Simulation summary

| Formula | Symmetry | Case | Functional | Result |
|---|---|---|---|---|
| AlPS4 | I222, no. 23 | substitutional iodine impurity at the sulfur site (IS), 25% I-doped | rev-vdW-DF2 | mean distance from the doped site to its 2 nearest neighbours 2.859 Å; change in volume per atom 14.34 % |
| ZrO2 | P4_2/nmc, no. 137 | substitutional nitrogen impurity at the oxygen site (NO), 1 in every 16 substituted | DFT-PBEsol | mean distance from the doped site to its 2 nearest neighbours 2.132 Å |
| PdBr2 | C2/c, no. 15 | substitutional tellurium impurity at the bromine site (TeBr), 12.5% Te-doped | PBE+D3(BJ) | mean distance from the doped site to its 2 nearest neighbours 2.559 Å; change in volume per atom -5.863 % |
| WO3 | P2_1/c, no. 14 | substitutional nitrogen impurity at the oxygen site (NO) (site 2 of 3), 8.33% N-doped | DFT-PBEsol | mean distance from the doped site to its 2 nearest neighbours 1.933 Å |
| RbKNb2O6 | Amm2 | N substituting for O (site 4 of 4), 8.33% N | DFT-PBEsol | mean distance from the doped site to its 2 nearest neighbours 2.009 Å; change in volume per atom 17.58 % |
| Hf3ZrO8 | Pmm2 | Cl substituting for O (site 6 of 6), 1 in 16 | DFT-PBE | mean distance from the doped site to its 2 nearest neighbours 2.678 Å; change in volume per atom 7.206 % |